Compound; System; Method; Principal ¹³C hyperfine coupling constant of smallest magnitude [MHz]; Intermediate-magnitude principal value of the ¹³C hyperfine tensor [MHz]; Principal ¹³C hyperfine coupling constant of largest magnitude [MHz]; Core-polarization contribution to the ¹³C isotropic hyperfine coupling constant [MHz]
diamond (C); defect pair of a C vacancy and a substitutional S atom, charge -1, spin 1/2, about D3d symmetry, nucleus: C with 4 C at 1.52 to 1.55 Å, 2.67 Å from the atom with the most spin, mean of 12 alike; hybrid DFT (HSE06); -3.51; -4.26; -4.83; 0.32